Computed values

| compound | symmetry | method | energy relative to the Pa-3 structure [meV/atom] |
|---|---|---|---|
| fluorite MgF$_2$ | Fm-3m | PBE | 93.73 |
| HfO2 | Pbcn | r²SCAN | -126.6 |